Computed values

G0W0@ωB97X-D3(BJ)//ωB97X-D3(BJ) gives gaseous CoCp(CO)(NMe3) (name: carbonyl(cyclopentadienyl)(trimethylamine)cobalt) (remark: not checked against measurements; a ground state's spin is unsure) a binding energy of occupied level 31, counted from the highest, with levels of like energy grouped of 23.5 eV, a binding energy of occupied level 32, counted from the highest, with levels of like energy grouped of 26.2 eV, a binding energy of occupied level 33, counted from the highest, with levels of like energy grouped of 29.3 eV and a binding energy of occupied level 34, counted from the highest, with levels of like energy grouped of 33.9 eV.

G0W0@ωB97X-D3(BJ)//ωB97X-D3(BJ) gives gaseous Ni(acac)2 (name: bis(acetylacetonato)nickel) (remark: not checked against measurements; a ground state's spin is unsure; spin-contaminated) a binding energy of occupied level 31, counted from the highest, with levels of like energy grouped of 22.5 eV, a binding energy of occupied level 32, counted from the highest, with levels of like energy grouped of 23.8 eV, a binding energy of occupied level 33, counted from the highest, with levels of like energy grouped of 24.5 eV and a binding energy of occupied level 34, counted from the highest, with levels of like energy grouped of 31.3 eV.